Computed values

* CrTe2, sheet, -0.8% uniaxial strain along a shortest lattice vector: DFT-PBEsol calculated band gap 0.00 eV
* monoclinic NiFe intermetallic [C2/m], uniaxial strain ∥ [010]: -3%: PET-OMat-S (machine-learned potential) energy relative to the unstrained cell 8.378 meV/atom, uniaxial stress, positive in tension -8.482 GPa
* cubic ScZn₃Ag₄ intermetallic [Im3̄m]: DFT-PBEsol calculated band gap 0.00 eV
* Fe2GeS2Se [Pc], -0.8% uniaxial strain along [001]: DFT-PBEsol energy relative to the unstrained cell 0.860 meV/atom, uniaxial stress, positive in tension -2.446 GPa